With r2SCAN+rVV10, we obtain for Na3AlBr6 in C2 a hole self-trapping energy of 0.70 eV and a depth of the self-trapped hole's level of 2.09 eV.
Calculations on Bi2Si6O15 in P63/m with r2SCAN+rVV10 yield a hole self-trapping energy of 0.60 eV and a depth of the self-trapped hole's level of 2.13 eV.
With r2SCAN+rVV10, we obtain for behoite (BeO2H2) a hole self-trapping energy of 1.09 eV and a depth of the self-trapped hole's level of 3.42 eV.
Calculations on TiCaF6 in R-3 with r2SCAN yield a hole self-trapping energy of 1.97 eV, a depth of the self-trapped hole's level of 4.51 eV and a hole hopping barrier of 0.55 eV.
Calculations on Al2Rb2As2O7 in R-3m with r2SCAN yield a hole self-trapping energy of 0.92 eV and a depth of the self-trapped hole's level of 2.10 eV.
With r2SCAN, we obtain for CaYAlO4 in I4mm a hole self-trapping energy of 0.39 eV and a depth of the self-trapped hole's level of 1.84 eV.
With r2SCAN, we obtain for AlPO4 in Cmcm a hole self-trapping energy of 0.83 eV and a depth of the self-trapped hole's level of 2.37 eV.
Calculations on PON in P-4 with r2SCAN yield a hole self-trapping energy of 0.75 eV and a depth of the self-trapped hole's level of 1.76 eV.
Calculations on LiCsCl2 in P4/nmm with r2SCAN+rVV10 yield a hole self-trapping energy of 1.19 eV and a depth of the self-trapped hole's level of 3.21 eV.
With r2SCAN, we obtain for AcCaNaCl6 in P3 a hole self-trapping energy of 1.01 eV and a depth of the self-trapped hole's level of 2.75 eV.
With r2SCAN, we obtain for BiYF6 in Pmn21 a hole self-trapping energy of 1.05 eV and a depth of the self-trapped hole's level of 2.44 eV.
Calculations on BaBr2·2H2O in P4/nmm with r2SCAN+rVV10 yield a hole self-trapping energy of 0.68 eV and a depth of the self-trapped hole's level of 2.01 eV.
With r2SCAN, we obtain for calcite-type ZnCO3 a hole self-trapping energy of 0.37 eV and a depth of the self-trapped hole's level of 1.17 eV.
With r2SCAN+rVV10, we obtain for NaCl-type SrO a hole self-trapping energy of 0.34 eV and a depth of the self-trapped hole's level of 1.28 eV.
Calculations on PtCs2F6 in P-3m1 with r2SCAN yield a hole self-trapping energy of 0.93 eV and a depth of the self-trapped hole's level of 1.99 eV.
Calculations on ScGaP2O8 in I-4m2 with r2SCAN yield a hole self-trapping energy of 0.74 eV and a depth of the self-trapped hole's level of 2.39 eV.
Calculations on Zn4B6O13 in I-43m with r2SCAN yield a hole self-trapping energy of 0.63 eV and a depth of the self-trapped hole's level of 1.78 eV.
With r2SCAN, we obtain for BiAsO4 in I41/amd a hole self-trapping energy of 0.15 eV and a depth of the self-trapped hole's level of 1.06 eV.
With r2SCAN+rVV10, we obtain for KI in Pm-3m a hole self-trapping energy of 0.38 eV, a depth of the self-trapped hole's level of 1.77 eV and a hole hopping barrier of 0.10 eV.
With r2SCAN, we obtain for HfLi2O3 in C2/c a hole self-trapping energy of 0.76 eV and a depth of the self-trapped hole's level of 2.34 eV.
With r2SCAN+rVV10, we obtain for K3BrCl2 in I4/mmm a hole self-trapping energy of 0.70 eV, a depth of the self-trapped hole's level of 2.29 eV and a hole hopping barrier of 0.22 eV.
With r2SCAN, we obtain for BiPO4 in I41/amd a hole self-trapping energy of 0.74 eV and a depth of the self-trapped hole's level of 2.17 eV.
Calculations on Li2ZrF6 in P-31m with r2SCAN yield a hole self-trapping energy of 2.09 eV and a depth of the self-trapped hole's level of 4.70 eV.